Computed values

formula; case; theory; bilayer binding energy [J/m^2]
CdF2; sheet, two layers, turned 180°, F over F; LDA; 0.083